PBE predicts that Sn4S7Se (space group R3m) has a formation energy per atom of -0.4 eV atom⁻¹.
r²SCAN+rVV10 gives Nb2W2Se7Te (space group Cm) (remark: doubtful: it includes the strain energy of another functional's geometry) a formation energy per atom of -0.7 eV atom⁻¹.
AM05 gives cubic NiCo (space group No. 221) a formation energy per atom of 0.2 eV atom⁻¹.
MACE-MPA-0 (machine-learned potential) gives trigonal Ti$_2$ZrBa$_3$O$_9$ (space group No. 164) a formation energy per atom of -3.3 eV atom⁻¹.
PBE predicts that orthorhombic Ga$_2$SiO$_5$ (space group No. 62) has a formation energy per atom of -2.2 eV atom⁻¹.
PBE predicts that trigonal ordered Sc$_{0.5}$In$_{0.5}$N (space group No. 156) has a formation energy per atom of -0.8 eV atom⁻¹.
vdW-DF-cx gives PtAgCuIn (space group Pmmm) a formation energy per atom of -0.1 eV atom⁻¹.
PBEsol predicts that orthorhombic FeNaKF$_4$ (space group No. 38) has a formation energy per atom of -2.3 eV atom⁻¹.
AM05 gives orthorhombic Ru$_2$SrBaO$_6$ (space group No. 38) (remark: doubtful: it includes the strain energy of another functional's geometry) a formation energy per atom of -1.8 eV atom⁻¹.
PBEsol gives rhombohedral MnCaSSe (space group No. 160) (remark: not the ground state) a formation energy per atom of -1.2 eV atom⁻¹.
PBEsol predicts that orthorhombic SnMg$_3$Se$_2$Te$_2$ (space group No. 47) has a formation energy per atom of -0.8 eV atom⁻¹.
revPBE predicts that hexagonal strontium digallide (space group No. 191) has a formation energy per atom of -0.6 eV atom⁻¹.
PBEsol gives cubic Zn$_2$PdTi (space group No. 225) a formation energy per atom of -0.4 eV atom⁻¹.
Experimentally, PdS2 (Pbca) has a formation enthalpy of -18.7 kcal/mol (298 K). LDA predicts that pyrite-type PdS2 (space group Pa-3) has a formation energy per atom of -0.4 eV atom⁻¹.
MACE-MPA-0 (machine-learned potential) predicts that trigonal Ga$_6$N$_3$P$_2$As (space group No. 156) has a formation energy per atom of -0.2 eV atom⁻¹.
PET-OMAD-S (machine-learned potential) predicts that triclinic Al$_2$Ga$_3$InP$_2$As$_4$ (space group No. 1) (P1 ordering, 36% unlike pairs) has a formation energy per atom of -0.4 eV atom⁻¹.
vdW-DF2 gives hexagonal Ni$_{10}$HfCa (space group No. 191) (remark: doubtful: it includes the strain energy of another functional's geometry) a formation energy per atom of -0.2 eV atom⁻¹.
SevenNet-0 (machine-learned potential) predicts that tetragonal SnZrCa$_2$O$_6$ (space group No. 123) has a formation energy per atom of -2.6 eV atom⁻¹.
BLYP gives Sr2ZrSnO6 (space group Amm2) (remark: doubtful) a formation energy per atom of -2.9 eV atom⁻¹.
PET-OMat-S (machine-learned potential) predicts that hexagonal Ba$_2$LiNaP$_2$ (space group No. 189) has a formation energy per atom of -0.8 eV atom⁻¹.
PBE predicts that cubic NiVSi (space group No. 216) has a formation energy per atom of -0.3 eV atom⁻¹.
PBE gives TaSiC2 (space group P3m1) a formation energy per atom of 0.1 eV atom⁻¹.
Experimentally, CdSb (Pbca) has a formation enthalpy of -14.4 kJ/mol (298 K). PBEsol predicts that hexagonal cadmium antimonide (space group No. 186) (remark: doubtful: it includes the strain energy of another functional's geometry) has a formation energy per atom of 0.2 eV atom⁻¹.
PBEsol gives BaGeZr2O6 (space group Pmm2) (remark: doubtful: it includes the strain energy of another functional's geometry) a formation energy per atom of -2.9 eV atom⁻¹.